{"compound": "bilayer of H-MoSTe (Te-Mo-S from the bottom) on H-MoSTe (S-Mo-Te from the bottom) midway between AbA BaB and AbA CbC stacking", "system": "stacking written from the bottom layer up, anion sites capitalized", "method": "r2SCAN+rVV10", "remark": "not checked against measurements", "total energy referenced to the AbA BaB-stacked structure [meV per unit cell]": 32.97, "vdW gap d_vdW (atomic plane to atomic plane) [Å]": 3.851}